N₂TiV (space group No. 166) by r²SCAN => formation energy per atom -1.6 eV/atom
Ag₄Cl (space group No. 63) by rev-vdW-DF2 => calculated bandgap 0.0 eV
Ga₂HgS₂Si₆ (space group No. 164) by HSE06 with spin-orbit coupling where it matters, over all directions => electron effective mass 0.33 m0
Ba2SrPd2 (space group R-3), (10-11) surface by r²SCAN => surface energy γ 0.4 J/m^2
BiCoSb₂ (space group No. 71) by r2SCAN+rVV10 => atomic volume 24 Å^3/atom
Ir₂Ni₂Rh (space group No. 12) by r2SCAN+rVV10 => theoretical density 15.82 g cm⁻³, energy above the convex hull of competing phases 33 meV per atom, E_coh 6.15 eV/atom, density of states at the Fermi energy 1.06 per eV per atom
Be₁₁Co₂ (space group No. 217) by r²SCAN => shear modulus G 111 GPa, E 263 GPa
Ba4O3 (space group R-3m), (01-15) surface by r2SCAN+rVV10 => WF 2.6 eV
cubic Laves phase Al₂Gd by r²SCAN => maximum atomic magnetic moment μ_max 7.33 μB, Js 1.44 T, absolute value of the spin polarization at EF 11 %, energy change from FM to the most stable non-FM ordering 23 meV per magnetic atom [measured: saturation moment per atom = 2.3 μB (MgCu2 type (C15), 0 K)]
Cl₅CsHg₂ (space group No. 11) by r2SCAN+rVV10 => net spin moment 0.0 μB/atom
CrNdOSe₂ (space group No. 12) by r²SCAN => bulk modulus K 100 GPa
Ag₃AuGa₄Te₈ (space group No. 81), temperature: 300 by r2SCAN+rVV10 => max. principal κL (300 K, BTE, r2SCAN) 0.66 W/mK, average LTC at 300 K excluding isotope scattering, from r2SCAN Boltzmann transport calculations 0.61 W/mK, τ_4ph⁻¹/τ_tot⁻¹ for heat-carrying modes (r2SCAN-BTE, T = 300 K) 25.6 %, r2SCAN BTE mean free path Λ50 at 50% thermal conductivity accumulation at 300 K 6.8 nm, lattice thermal conductivity κa at 300 K from r2SCAN BTE calculations 0.66 W/mK, r2SCAN lattice thermal conductivity κL in the b direction at 300 K from the phonon Boltzmann equation 0.66 W/mK
AlGe₄InNa₂(201̄) surface (space group No. 9) by r2SCAN+rVV10 (remark: perhaps lowered by a distortion) => surface energy γ 0.8 J/m^2
Cd₄STe₃(112̄0) surface (space group No. 160) by r²SCAN => valence band maximum below the vacuum level 5.6 eV
B₂BaPt₂(001) surface (space group No. 139) by LDA => surface energy γ 1.1 J/m^2
As₄S₃ (space group No. 160) by r2SCAN+rVV10 => shear modulus G 9 GPa, E 21 GPa
Ni₂O₁₂Rb₂S₃ (space group No. 198), temperature: 300 by Boltzmann equation in r2SCAN+U => ratio of κph along the most conductive direction to that along the least conductive (300 K, Boltzmann equation, r²SCAN+U) 1.00, mode-averaged phonon linewidth normalized by frequency at 300 K in r2SCAN with a Hubbard U correction 4.5 %, relative coherence contribution to the lattice thermal conductivity at 300 K (r2SCAN+U) 40 %
Li₈Na₄SbSn₃ (space group No. 139) by r²SCAN => shear modulus G 20 GPa, E 49 GPa
AcBr₃ (space group No. 167) by r²SCAN => theoretical density 4.72 g cm⁻³, energy above the convex hull of competing phases 127 meV per atom, E_coh 4.15 eV/atom [measured: AcBr3 (P63/m): density = 5.85 g/cm³ (298 K)]
LaSi₂ (space group No. 191) by r²SCAN => theoretical density 4.98 g cm⁻³, E_coh 5.09 eV/atom, density of states at the Fermi energy 0.693 per eV per atom [measured: LaSi2 (tetragonal, I41/amd): density = 5.14 g/cm³ (theoretical density)]
MgSb₄Zn(103) surface (space group No. 76) by r²SCAN (remark: may be polar) => surface energy γ 0.5 J/m^2
CuHg2InTe4 (space group I-42m), temperature: 300 by r²SCAN (remark: without scattering by electrons) => max. principal κL (300 K, BTE, r2SCAN) 1.63 W/mK, average LTC at 300 K excluding isotope scattering, from r2SCAN Boltzmann transport calculations 1.45 W/mK, lattice thermal conductivity κa at 300 K from r2SCAN BTE calculations 1.63 W/mK, r2SCAN lattice thermal conductivity κL in the b direction at 300 K from the phonon Boltzmann equation 1.63 W/mK, c-axis phonon thermal conductivity κph at T = 300 K (Boltzmann transport equation, r²SCAN meta-GGA) 1.09 W/mK
Ga₂Y₂Zn₁₅ (space group No. 166) by r²SCAN => bulk modulus K 93 GPa
N₃SrTiY (space group No. 15) by r²SCAN => theoretical density 4.80 g cm⁻³, energy above the convex hull of competing phases 81 meV per atom, E_coh 5.81 eV/atom
Ba6SrBi3F8 (space group P4/mmm) by PBEsol => atomic volume 25 Å^3/atom
AlMo₂Tc₃W (space group No. 129) by r²SCAN => shear modulus G 124 GPa, E 321 GPa
B₂CoGaO₆ (space group No. 15) by r2SCAN+U => formation energy per atom -2.1 eV/atom
As₄CoOs₂P₂(001) surface (space group No. 2), non-spin-polarized by r²SCAN => surface energy γ 1.2 J/m^2
Nb₂TaTi (space group No. 225) by r²SCAN => maximum atomic magnetic moment μ_max 0.70 μB, Js 0.20 T, absolute value of the spin polarization at EF 0.00 %, energy change from FM to the most stable non-FM ordering 14 meV per magnetic atom
Al₂LiNbO₁₀Ti₂ (space group No. 38) by HSE06 => calculated bandgap 4.5 eV
S₄Se₂W₃ (space group No. 164) by r2SCAN+D4 => bulk modulus K 55 GPa
CuSbSeTe (space group No. 186) by r2SCAN with independent particles and HSE06's gap => spread in the absorption edge across light polarizations 0.06 eV, ε∞ (IPA) 21.89, theoretical maximum solar cell efficiency for a film 30 nm thick 22.9 %, optical absorption coefficient α at 589 nm 79.47 per μm